First-principles data

threefold-coordinated Si atom with one dangling bond and three C neighbours, near the interface between SiO2 and 4H-SiC(11-20), 0.8 Å into the 4H-SiC from interface 2, total charge +1, reaction: Si-H + H in a bond of the channel → bare Si + H2 | HSE06 (remark: one path at one site in one model; an end point may not be fully relaxed; this method missed its lab check) | energy of the final state relative to the neutral dangling bond alone, H2 in the gas and a hole at the valence edge of 4H-SiC: -1.14 eV